DFT results

According to DD-PBE0 on HSE06 geometries, As on Si's site next to interstitial H in alpha-quartz SiO2 (P3221) (charge +1, spin 1/2, about C1 symmetry, nucleus: As with 4 O at 1.71 to 2.20 Å, part of the defect and with the most spin) (remark: this charge is never the stable one; the isotropic part lacks core polarization) has an isotropic part of the ⁷⁵As hyperfine interaction of 4286 MHz and a ⁷⁵As anisotropic hyperfine constant b (A∥ = a + 2b) of 127 MHz.